First-principles data

trigonal K2BaO2 (P-3m1, no. 164) | r2SCAN+rVV10 | shear modulus of elasticity: 21 GPa | E: 54 GPa
CrB-type HfNi | r2SCAN meta-GGA | shear modulus of elasticity: 35 GPa | E: 98 GPa
orthorhombic LaHfTaO6 (P212121, no. 19) | r2SCAN meta-GGA | shear modulus of elasticity: 85 GPa | E: 218 GPa
triclinic CdIn10SnTe12Se6 (P1, no. 1) | r2SCAN+rVV10 | shear modulus of elasticity: 12 GPa | E: 31 GPa
tetragonal Sr2ThIr8PbGe6Si2 (P4mm, no. 99) | r2SCAN meta-GGA | shear modulus of elasticity: 63 GPa | E: 163 GPa
tetragonal Be5CN2 (I-4m2, no. 119) | r2SCAN meta-GGA | shear modulus of elasticity: 168 GPa | E: 394 GPa
Cu3Al (I4/mmm) | r2SCAN meta-GGA | shear modulus of elasticity: 41 GPa | E: 113 GPa [measured: Cu3Al (bcc, Im-3m): Young's modulus = 81.4 GPa (polycrystal, 873 K)]
PbTiSnO6 (Pca21) | r2SCAN+rVV10 | shear modulus of elasticity: 76 GPa | E: 200 GPa
Hf3GaC (Cmcm) | r2SCAN meta-GGA | shear modulus of elasticity: 111 GPa | E: 269 GPa
tetragonal Mn4Fe3CuAs4 (P4/nmm, no. 129) | r2SCAN meta-GGA | shear modulus of elasticity: 50 GPa | E: 127 GPa
LiLa5Si4ON10 (P1) | r2SCAN meta-GGA | shear modulus of elasticity: 77 GPa | E: 196 GPa
tetragonal Mn2C (I41/amd, no. 141) | r2SCAN meta-GGA | shear modulus of elasticity: 79 GPa | E: 191 GPa